Computed values

Crystal	Symmetry	Theory	Compression modulus [GPa]
Ba₂BiInO₆	Fm3̄m	DFT (r2SCAN)	131
SmMgTl	P6̄2m	DFT (r2SCAN)	58